Computed values

We ran the relaxation of a second structure type (r2SCAN) on half-Heusler NbRuSb (F-43m, #216) and found that its ΔEg (DFT, original → PbFCl-type structure) is -0.57 eV and its ΔV/V for the transformation to the PbFCl structure type is -6.5 %.

We ran the relaxation of a second structure type (r2SCAN+rVV10) on half-Heusler ZrCoBi and found that its ΔEg (DFT, original → PbFCl-type structure) is -1.14 eV and its ΔV/V for the transformation to the PbFCl structure type is 0.80 %.